Calculated properties

When ordered Ba0.5Sr0.5CdF4 (Cm) is calculated with HSE06 (remark: doubtful: it includes the strain energy of another functional's geometry), the formation energy referenced to the Cmc21 phases of BaCdF4 and SrCdF4 is 3.648 meV per atom.